Computed values

At the r2SCAN meta-GGA level, Ti3MnRh2Ga3 (space group P-62m, #189) shows a volume per atom of 14.4 Å³ per atom.
According to r2SCAN meta-GGA, Y3Mg3RhIr2 (space group P-62m, #189) has a bulk elastic modulus of 96 GPa.
At the r2SCAN meta-GGA level, Rh2NiSb (space group Pmmn, #59) shows a DOS at EF with SOC of 0.71 per eV per atom.
According to r2SCAN with spin–orbit coupling, Hf2CoRhSb2 (space group Pm, #6) has a spin-orbit-induced spin splitting in the valence band of 5 meV, a valence-band spin-splitting constant of 0.08 eV Å, a spin-splitting energy ΔE (CB) of 0.00 meV and a coefficient α of the linear-in-k spin splitting in the conduction band of 0.05 eV Å.
At the r2SCAN meta-GGA level, Mg14CuSb (space group P-6m2, #187) shows an average atomic basin volume of magnesium from Bader analysis of 12.2 Å³, an average atomic basin volume of copper from Bader analysis of 44.0 Å³ and an average atomic basin volume of antimony from Bader analysis of 50.2 Å³.
At the r2SCAN meta-GGA level, Ca2Cu2Si3 (space group Cmcm) (remark: metallic, and in good metals electrons carry most of the heat) shows a κel at 300 K from the Wiedemann–Franz relation of 27 W/m·K, a B/G of 1.42, a longitudinal sound velocity vL of 6.43 km/s, a transverse sound velocity of 3.87 km/s, an average sound speed v_avg of 4.28 km/s, a Debye temp. of 488 K and a minimum lattice thermal conductivity κ_min of 1.2 W/m·K.
According to r2SCAN meta-GGA, CaNi5Si3 (space group Cmcm) has an average atomic basin volume of calcium from Bader analysis of 13.4 Å³, an average atomic basin volume of nickel from Bader analysis of 13.3 Å³ and an average atomic basin volume of silicon from Bader analysis of 14.1 Å³.
At the r2SCAN+rVV10 level, BiIn3Te6 (space group P21/m, #11) shows a tellurium 5s occupation number per atom of 1.8, a normalized first moment of the occupied Te 5s projected density of states about the VBM of -11.19 eV, a tellurium 5p occupation number per atom of 4.3 and a normalized first moment of the occupied Te 5p projected density of states about the VBM of -2.74 eV.